| compound | space group | method | bulk modulus [GPa] |
|---|---|---|---|
| PbBi2La | P4/mmm, #123 | GGA-PBEsol | 56 |